{"formula": "AlN(10-10) with coadsorbed NH2 and H, one on each first-layer Al and N atom, respectively", "case": "O atom (in C5H7O2, which has no bond to the surface; bonded to C; accepting 3 H bonds from N; one of 2 alike) of reacted acetylacetone (enol) (split into C5H7O2 (with no bond to the surface) and H (on N)), coverage 1.08 × 10¹⁴ cm⁻²", "xc": "r2SCAN ΔSCF on r2SCAN+rVV10 geometries", "remark": "not checked against measurements; other products may be lower", "core-level shift (CLS) of O 1s with respect to O bound to C in the free acetylacetone molecule [eV]": -2.29, "initial-state part of the O 1s shift (relative to O bonded to C in gaseous Hacac) [eV]": -0.93, "final-state (screening) contribution to the O 1s core-level binding-energy shift relative to O bonded to C in gaseous Hacac [eV]": -1.36}